Ruddlesden-Popper K<sub>3</sub>Zn<sub>2</sub>F<sub>7</sub> was studied in PBEsol (remark: without LO-TO splitting), where its top zone-centre optical mode equals 426 cm^-1. Within vdW-DF3-opt2, Ti<sub>4</sub>Si<sub>3</sub>GeTe<sub>4</sub> (I-42m, tetragonal) (remark: doubtful: it relaxed to a cell whose proportions differ from the given one's by over 8%) is found to have a density of states N(E) averaged over approximately E<sub>F</sub> ± 0.4 eV of 0.350 states/eV per atom and a mixing energy relative to TiGeTe and TiSiTe in the P4/nmm structure of 3.036 meV per atom.